First-principles data

Formula; Space group; Case; Functional; γ_surf [J/m²]
Zr4HfN4; I4/m; (310) slab; DFT (r2SCAN); 1.69